At the PET-OMat-S (machine-learned potential) level, LuTbFe4 (F-43m, cubic) shows a volume per atom of 15.6 A^3/atom.

According to rev-vdW-DF2, molybdenum dibromide dioxide (Cc, monoclinic) (shear strain of +1.5% between the [001] and [010] directions) has a conduction-band effective mass of 0.98 m_e.

According to r²SCAN, Zn2GaIn3O8 (R-3m) (-2.4% biaxial strain in the (0001) plane) has a ΔE vs. the undeformed cell of 13.91 meV per atom and a half-trace of the in-plane stress tensor (compression negative) of -7.689 GPa.

According to Stillinger-Weber (force field), Zn2STe (P3m1) has a volume per atom of 24.2 A^3/atom.

At the GGA-PBE level, Zn2SSe (P3m1) (+3% biaxial strain in the (0001) plane, other dimensions held) (remark: doubtful) shows an εs of 11.0.

According to GGA-PBEsol, ordered Hg0.5Zn0.5S0.5Se0.5 (R3m, rhombohedral) (uniaxial strain ε = -3.6% along [0001]) has an a of 4.085 Å, a unit cell dimension c of 19.55 Å, a density of 6.646 g/cc, a nearest-neighbor distance averaged over all atoms of 2.432 Å, a shortest Se–X distance (X in the first shell) of 2.408 Å and a longest Se–X distance (X = first-shell neighbor) of 2.593 Å.

According to r2SCAN+D3(BJ), hydrogen (I4/mmm, tetragonal) (remark: doubtful: it relaxed to a cell whose proportions differ from the given one's by over 8%) has a volume per atom of 8.6 A^3/atom.

At the PBE+D3(BJ) level, ordered Sn0.5Ge0.5Se2 (P-3m1, trigonal) shows a density of states at the Fermi energy of 0.165 states/eV per atom.

At the r²SCAN level, BaFeVF7 (C2, monoclinic) shows a magnetic moment per atom of 0.00 μB per atom.

According to WC, CuPt-ordered In0.5Ga0.5As has a volume per atom of 25.5 A^3/atom.

According to GGA-PBE, Ba2ZrTaO6 (P4/mmm) (-1% uniaxial strain along [100]) has a unit cell dimension c of 8.393 Å, a density of 7.363 g/cc, a nearest-neighbor distance averaged over all atoms of 2.236 Å, a shortest O–X distance (X in the first shell) of 2.036 Å, a longest O–X distance (X = first-shell neighbor) of 2.161 Å and an average transverse strain of 0.230 %.

At the GGA-PBE level, SrPbMn4O6 (Cmmm, orthorhombic) shows a magnetic moment per atom of 1.27 μB per atom.

According to Stillinger-Weber (force field), Cd2ZnS3 (I-4m2, tetragonal) (+3% equibiaxial strain in (001)) has a ΔE vs. the undeformed cell of 15.23 meV per atom and a half-trace of the in-plane stress tensor (compression negative) of 3.415 GPa.

At the GGA-PBE level, Mn6Ga2CN (P4/mmm, tetragonal) (uniaxial strain ε = -1.5% along [001]) shows an average transverse strain of 0.298 %.

According to GGA-PBEsol, ordered Cd0.5Hg0.5S0.5Te0.5 (R3m, rhombohedral) has a ΔHf of -0.26 eV/atom.

At the r²SCAN level, MnFeCo2Ni4 (Pmm2, orthorhombic) (shear strain of +4.5% between the [010] and [001] directions) shows a DOS within ~0.2 eV of EF of 0.612 states/eV per atom, a spin polarization near EF of -53.78 % and a maximum local spin moment of 3.395 μ_B.

According to SevenNet-l3i5 (machine-learned potential), kesterite-type Cu2HgSnSe4 has a lowest optical-branch frequency at the BZ center (negative for an imaginary mode) of 40.48 1/cm.

At the revPBE level, Ni3Cu5 (P2/m) (+0.75% biaxial strain in the (010) plane) shows a ΔE vs. the undeformed cell of 1.192 meV per atom and a half-trace of the in-plane stress tensor (compression negative) of 2.100 GPa.

According to PET-OMAD-S (machine-learned potential), Ti5Mo2C3N4 (Imm2, orthorhombic) (-3% equibiaxial strain in (100)) has a ΔE vs. the undeformed cell of 31.92 meV per atom and a half-trace of the in-plane stress tensor (compression negative) of -18.46 GPa.

At the PBE+D3(BJ) level, SnReS2Se2 (P3m1, trigonal) (+0.5% equibiaxial strain in (0001)) shows a volume per atom of 21.1 A^3/atom.

According to r²SCAN, zinc-blende aluminum phosphide (F-43m, cubic) has a volume per atom of 20.5 A^3/atom.

According to GGA-PBE, GaAlNP (P3m1) has a volume per atom of 16.1 A^3/atom.

At the HSE level, a 2D form of BiSbSe3 (under an in-plane biaxial strain of +2.4%) shows a calculated lowest direct bandgap of 1.434 eV.

At the GGA-PBE level, CdZn2S3 (I-4m2, tetragonal) shows a volume per atom of 22.0 A^3/atom.